Within HSE06 hybrid DFT, Ge$_2$MgSrZn$_2$ in P-3m1 (ε$_{biax}$ = -0.8% in the (0001) plane) is found to have a density of states within about 0.2 eV of the Fermi energy of 0.102 states/eV per atom, an E$_{strain}$ of 1.449 meV per atom and an average in-plane stress (tensile positive) of -1.345 GPa.
inverse perovskite InNTi$_3$ was studied in rVV10, where its formation energy from the elements equals -0.85 eV per atom.
CrTiCN in R3m (at 7.5 GPa) was studied in HSE06 hybrid DFT, where its atomic volume equals 9.2 Å³/atom.
BeZn3SeTe3 in R3m was studied in DFT (PBEsol), where its computed min. direct gap equals 1.148 eV.
Within MACE-MPA-0 (machine-learned potential), PdY in Cmcm (-1.2% [010] uniaxial strain) is found to have an atomic volume of 22.8 Å³/atom.
TiNb2Mo in Fm-3m was studied in WC, where its density of states within about 0.2 eV of the Fermi energy equals 1.479 states/eV per atom and its average band velocity magnitude at E$_F$ equals 4.514 10⁵ m/s.
HgMgS$_2$ in R-3m was studied in DFT (PBEsol), where its C44 equals -0.50 GPa.
HfNiRhSn in F-43m was studied in HSE06 hybrid DFT, where its C44 equals 61.24 GPa and its ν$_H$ equals 0.398.
LaSi$_3$Ta in P6$_3$/mmc was studied in DFT (PBEsol), where its formation energy from the elements equals -0.67 eV per atom.
Within DFT (PBEsol), ScCa2BiO6 in R3 (remark: doubtful) is found to have a m$_e$* of 0.95 m_0.
AlCNbTi in P-3m1 was studied in PBEsol+DMFT, where its maximum PM-phase persistent d-shell moment equals 0.078 μB, its maximum short-time (τ = 0) d-shell moment equals 1.692 μB and its effective mass enhancement equals 1.088.
Within r2SCAN meta-GGA, WC-type HfS (ε$_{biax}$ = -1.2% in the (11-20) plane) is found to have a computed band gap of 0.00 eV.
CdY2Ag in P4/mmm (+2.4% biaxial strain in the (001) plane) was studied in WC (remark: doubtful), where its E$_{strain}$ equals 6.179 meV per atom.
Within r2SCAN meta-GGA, CaMg$_2$Te$_3$ in Cmcm (remark: doubtful: the cell and its end members may not have kept one structure) is found to have an enthalpy of mixing ΔH$_{mix}$ from the P63mc end members MgTe and CaTe of 72.97 meV per atom.
Within DFT (PBEsol), MoW$_5$ in P4/mmm (in the Nb$_5$Mo lattice) is found to have a c-axis resistivity scaling figure of merit (ρ$_{0λ}$) of 9.075 10⁻¹⁶ Ω m².
HgInPTe in R3m (+3% biaxial (10-10) strain at constant perpendicular cell length) was studied in r2SCAN meta-GGA, where its lowest q = 0 optical phonon frequency ν$_{opt}$ (minus sign if imaginary) equals 32.80 cm⁻¹.